Computed values

- CeCr4Am3O12 [Pm]: r2SCAN+U net magnetic moment μ 0.95 Bohr magnetons per atom
- Fe2Pt9Ga [P4/mmm]: r2SCAN meta-GGA net magnetic moment μ 0.00 Bohr magnetons per atom
- hexagonal Ni$_3$Rh$_3$Cu [P6$_3$/m, No. 176]: r2SCAN meta-GGA net magnetic moment μ 0.86 Bohr magnetons per atom
- tetragonal K$_2$BaPuF$_8$ [I$\bar{4}$m2, No. 119]: r2SCAN+U net magnetic moment μ 0.33 Bohr magnetons per atom
- monoclinic Sr$_2$LaMoO$_6$ [P2$_1$/c, No. 14]: r2SCAN+U net magnetic moment μ 0.00 Bohr magnetons per atom
- Y2MnGe2 [C2/m]: r2SCAN meta-GGA net magnetic moment μ 0.00 Bohr magnetons per atom
- orthorhombic LiNiN [Pmc2$_1$, No. 26]: r2SCAN meta-GGA net magnetic moment μ 0.00 Bohr magnetons per atom
- trigonal Cu$_2$InCrO$_4$ [P$\bar{3}$m1, No. 164]: r2SCAN+U net magnetic moment μ 0.38 Bohr magnetons per atom
- trigonal Tl$_2$TcCl$_6$ [P$\bar{3}$m1, No. 164]: r2SCAN+rVV10 net magnetic moment μ 0.00 Bohr magnetons per atom
- cubic ScHfFe$_2$ [Fm$\bar{3}$m, No. 225]: r2SCAN meta-GGA net magnetic moment μ 0.00 Bohr magnetons per atom
- monoclinic MnGaF$_5$ [C2/c, No. 15]: r2SCAN+U net magnetic moment μ 0.00 Bohr magnetons per atom
- L12 TiZn$_3$: r2SCAN meta-GGA net magnetic moment μ 0.00 Bohr magnetons per atom
- triclinic Ag$_2$Cu$_3$F$_8$ [P$\bar{1}$, No. 2]: r2SCAN+U net magnetic moment μ 0.23 Bohr magnetons per atom
- LiUI6 [C2]: r2SCAN+rVV10 net magnetic moment μ 0.00 Bohr magnetons per atom
- trigonal CsMgUBr$_6$ [P$\bar{3}$1c, No. 163]: r2SCAN+U net magnetic moment μ 0.33 Bohr magnetons per atom
- trigonal AgNi$_2$Se$_3$ [P$\bar{3}$m1, No. 164]: r2SCAN meta-GGA net magnetic moment μ 0.00 Bohr magnetons per atom